Calculated properties

compound  method  electron Frohlich coupling  electron polaron binding [meV]  electron polaron mass [m_e]  mean longitudinal polar phonon [meV]
dmitryivanovite (calcium monoaluminate)  r2SCAN  2.60  161  0.73  60